Simulation summary

Compound  Symmetry  Method  Remark  Energy of mixing from Pb2TiSnO6 and Pb2TiZrO6 in the Pmm2 structure [meV/atom]
SnZrTi₂Pb₄O₁₂  #42  SevenNet-0 (machine-learned potential)  doubtful: the cell and its end members may not have kept one structure  -7.112